Simulation summary

CrSbO4 (space group I41md, tetragonal); r2SCAN+U; electron occupation of the 2p subshell per oxygen atom: 5.0; O 2p-band center vs. VBM (occupied states): -3.83 eV
Th4Si2AsSe (space group I4/mmm, tetragonal); r2SCAN+rVV10; electron occupation of the 6d subshell per thorium atom: 2.7; band center ε_6d − EF of occupied Th states: -2.81 eV; electron occupation of the 5f subshell per thorium atom: 0.5; band center ε_5f − EF of occupied Th states: -1.71 eV; electron occupation of the 3p subshell per silicon atom: 2.9; band center ε_3p − EF of occupied Si states: -1.97 eV